Within DFT-HSE06, a (101̄0)-oriented surface of titanium niobium carbide (TiNb₂C) in P6₃/mmc (10.6 Å film) is found to have a WF of 3.28 eV.
Within DFT-r2SCAN, Ag substituting for Sc in Sc2C in P-3m1 (1 in 18) is found to have a unit-cell parameter a of 3.316 Å, a c-axis length of 5.607 Å, a mean dopant-site bond length (CN = 3) of 2.434 Å and a change in cell volume per atom of -1.335 %.